DFT results

Within PBEsol at r²SCAN's lattice, the Sc–Si complex (Sc_{Si}–Si_{C}) in 4H-SiC (4H polytype, charge +4, Cs symmetry) (remark: further local modes may be missing) is found to have a mean distance from Si to 3 C neighbours (for the defect's Si) of 1.857 Å.